DFT (PBEsol) run on CdZnSSe (P3m1), -0.75% biaxial strain in the (0001) plane finished: energy relative to the unstrained cell = 0.801 meV/atom, mean in-plane stress, positive in tension = -0.724 GPa